BaLaPd4Sn2 in P-6m2
functional: r²SCAN
unscreened Drude plasma energy: 5.09 eV
lowest principal unscreened plasma frequency: 1.74 eV
lowest bulk plasmon energy: 10.87 eV
solar absorptivity of the opaque material: 44 %
visible light transmittance of a 10 nm film: 44 %
hyperbolic spectral bandwidth Δ(ħω): 0.00 eV

Au5Zn4 in Immm
functional: r²SCAN
unscreened Drude plasma energy: 7.96 eV
lowest principal unscreened plasma frequency: 7.51 eV
quasi-static Q_LSPR (−ε1/ε2) at 633 nm: 1.9
solar absorptivity of the opaque material: 19 %
visible light transmittance of a 10 nm film: 35 %
hyperbolic spectral bandwidth Δ(ħω): 0.00 eV